hybrid DFT (HSE06) gives a Rh atom occupying a C lattice site (Rh(C)) in 3C-carborundum (space group #216) (charge state +1) (remark: from a small supercell, whose images affect the defect strongly) a separation between the rhodium atom and each of its 4 nearest silicon atoms of 2.17 Å and a spring constant along the Rh–Si axis for each of the 4 nearest Si atoms of 17.6 eV/Å².